amorphous indium-magnesium-zinc oxide with a cation ratio of In:Mg:Zn = 3:1:2 | DFT (r2SCAN) (remark: a learned potential made the glass; not checked against measurements) | In coordination number distribution, CN = 4: 5 % | In coordination number distribution, CN = 5: 53 % | In coordination number distribution, CN = 6: 41 % | In coordination number distribution, CN = 7: 1 %